First-principles data

Hf3CoNi2Si3 (P3m1, No. 156) / WC / DOS near EF (about ±0.2 eV): 0.574 states/eV per atom
Hf2VIn (P4/mmm) / HSE (remark: doubtful: it includes the strain energy of another functional's geometry) / ΔEf: -0.13 eV/atom
Pb3SnSeTe3 (R3m, No. 160) / DFT-LDA (remark: doubtful: the gap is so narrow that the bands may be inverted) / reciprocal of the direction-averaged inverse hole effective mass: 0.059 m_e
In2Al3PAs4 (Imm2, No. 44) / GGA-PBEsol / longitudinal sound velocity vl (polycrystalline): 5.103 km/s / transverse wave speed cT in a polycrystalline solid: 2.811 km/s / θD^el: 321.9 K